First-principles data

an In vacancy near the interface of Al2O3 on In-terminated InP(001), 1.2 Å into the InP from interface 1, the upper cation-terminated (001) face of InP against Al2O3, at a site bonded to 2 O + 2 P by HISS (remark: one site in one model; the defect moves or rebonds away from this site; includes a wider rearrangement of the stack; not converged with the cell's size; a charge may be bound only by the small cell; the same calculation in HSE06 missed its lab check) -> Hubbard U of the defect level, U_eff, with q = +2 as the middle charge state -0.42 eV, Hubbard U of the defect level, U_eff, with q = +1 as the middle charge state 0.98 eV
Si on C's site near the interface of nitrided SiO2 on the polar faces of 4H-SiC, 3.1 Å into the 4H-SiC from interface 2, the C face, (000-1), of 4H-SiC against nitrided SiO2, at a site bonded to 4 Si by r2SCAN meta-GGA (remark: one site in one model; the same calculation in HSE06 missed its lab check) -> Hubbard U of the defect level, U_eff, with q = -1 as the middle charge state -0.15 eV
interstitial O near the SiO2/Si(110) interface, d = 1.2 Å into Si from interface 2, 2-fold Si coordination for q = 0, 2-fold for q = -2 by TASK (remark: one site in one model; its rebonding leaves an atom further out short of a bond; a charge may be bound only by the small cell; the same calculation in HSE06 missed its lab check) -> Hubbard U of the defect level, U_eff, with q = -1 as the middle charge state -2.90 eV
interstitial C defect in the near-interface region of an Al2O3/4H-SiC(0001) stack, 4.4 Å into 4H-SiC from interface 1 (Si-face (0001), Al2O3/4H-SiC), 1 C + 2 Si bonds at q = +2, 1 C + 3 Si bonds at q = -2 by TASK (remark: one site in one model; the same calculation in HSE06 missed its lab check) -> Hubbard U of the defect level, U_eff, with q = +1 as the middle charge state 0.55 eV, Hubbard U of the defect level, U_eff, with q = 0 as the middle charge state 0.67 eV, Hubbard U of the defect level, U_eff, with q = -1 as the middle charge state 0.42 eV
a Ga vacancy near the interface of SiO2 on the polar faces of Al0.25Ga0.75N, 1.2 Å into the Al0.25Ga0.75N from interface 2, the N face, (000-1), of Al0.25Ga0.75N against SiO2, at a site bonded to 4 N by HSE06 hybrid DFT (remark: one site in one model; includes a wider rearrangement of the stack; not converged with the cell's size; this method missed its lab check) -> Hubbard U of the defect level, U_eff, with q = +1 as the middle charge state 0.16 eV
interstitial N near the interface of amorphous HfO2 on amorphous InGaZn4O7, 0.6 Å into the amorphous HfO2 from interface 2, bonded to 3 O at charge +5, bonded to 1 Hf + 1 In + 1 O + 1 Zn at charge -1 by r2SCAN meta-GGA (remark: one site in one model; includes a wider rearrangement of the stack; its depth differs with its charge; the same calculation in HSE06 missed its lab check) -> Hubbard U of the defect level, U_eff, with q = +1 as the middle charge state 0.13 eV
Ga-site vacancy close to the Al2O3/In0.5Ga0.5As(001) interface (As-terminated substrate), interface 1 (Al2O3 on the upper As-terminated (001) face of In0.5Ga0.5As), 8.3 Å into In0.5Ga0.5As, bonded to 4 As by r2SCAN meta-GGA (remark: one site in one model; not converged with the cell's size; a broken-symmetry spin state; the same calculation in HSE06 missed its lab check) -> Hubbard U of the defect level, U_eff, with q = -2 as the middle charge state 0.36 eV
O_i near the a-ZrO2/a-Al2O3 interface, 0.2 Å into amorphous Al2O3 from interface 2, bonded to 1 Al + 1 O + 2 Zr at charge 0 and to 1 Al + 2 Zr at charge -2 by TASK (remark: one site in one model; not converged with the cell's size; the same calculation in HSE06 missed its lab check) -> Hubbard U of the defect level, U_eff, with q = -1 as the middle charge state -0.43 eV
Ga_As point defect near the interface of a coherent In0.5Ga0.5As epilayer on InP(001), In0.5Ga0.5As side of interface 1, d = 1.0 Å, NN = 1 Ga + 3 In by HISS (remark: one site in one model; not converged with the cell's size; the same calculation in HSE06 missed its lab check) -> Hubbard U of the defect level, U_eff, with q = +1 as the middle charge state 0.28 eV, Hubbard U of the defect level, U_eff, with q = 0 as the middle charge state 0.57 eV, Hubbard U of the defect level, U_eff, with q = -1 as the middle charge state 0.45 eV
single As vacancy near where Al2O3 meets the Ga-terminated (001) face of GaAs, distance into GaAs from interface 1 of 4.7 Å, interface 1 being the upper (001) face of GaAs with cation termination, against Al2O3, neighbours 4 Ga by HISS (remark: one site in one model; a nearby site is lower; a lower state of another sort isn't counted; the same calculation in HSE06 missed its lab check) -> Hubbard U of the defect level, U_eff, with q = +2 as the middle charge state -0.19 eV
silicon vacancy near the interface of pseudomorphic silicon on Si0.75Ge0.25(001), Δz = 7.4 Å into Si from interface 1, site with coordination 4 (all Si) by HISS (remark: one site in one model; the same calculation in HSE06 missed its lab check) -> Hubbard U of the defect level, U_eff, with q = +1 as the middle charge state 0.36 eV, Hubbard U of the defect level, U_eff, with q = 0 as the middle charge state 0.40 eV, Hubbard U of the defect level, U_eff, with q = -1 as the middle charge state 0.43 eV
Si on Hf's site near the interface of amorphous HfO2 on amorphous SiO2, 0.3 Å into the amorphous HfO2 from interface 2, at a site bonded to 7 O by TASK (remark: one site in one model; involves a charge at which the stack's own anions bond to each other; not converged with the cell's size; the same calculation in HSE06 missed its lab check) -> Hubbard U of the defect level, U_eff, with q = +1 as the middle charge state -0.57 eV
oxygen vacancy near the a-ZrO2/a-SiO2 interface, 4.0 Å deep in the a-ZrO2 layer measured from interface 2, bonded to 3 Zr by HSE06 hybrid DFT (remark: one site in one model; this method missed its lab check) -> Hubbard U of the defect level, U_eff, with q = 0 as the middle charge state 1.25 eV
W vacancy near the interface of amorphous HfO2 on monolayer WS2, 3.1 Å from interface 2 on the monolayer WS2 side, 6-fold S-coordinated site by r2SCAN+rVV10 (remark: one site in one model; the carrier is trapped on other atoms nearby; the same calculation in HSE06 missed its lab check) -> Hubbard U of the defect level, U_eff, with q = -1 as the middle charge state 0.51 eV, Hubbard U of the defect level, U_eff, with q = -2 as the middle charge state 0.51 eV
substitutional nitrogen impurity (N_O) in an amorphous oxide of In and Zn in the atomic ratio 5:1, 3-fold O site, pre-defect bonds to In of 2.05/2.09/2.09 Å by r2SCAN meta-GGA (remark: a learned potential made the glass; not checked against measurements, and a related check on crystals missed; a single hole may be bound too weakly; one site in one model; may include the glass's own relaxation; in a larger cell the conduction band may take its electrons; includes a lasting rearrangement of the glass) -> effective correlation energy U_eff -0.76 eV
Si vacancy near the interface of HfO2/SiO2 on (001)-oriented Si, Si region, 7.2 Å from its upper (001) boundary with SiO2 (interface no. 1), 4 Si in the site's first coordination shell by TASK (remark: one site in one model; a nearby site is lower; a lower state of another sort isn't counted; the same calculation in HSE06 missed its lab check) -> Hubbard U of the defect level, U_eff, with q = +1 as the middle charge state 0.44 eV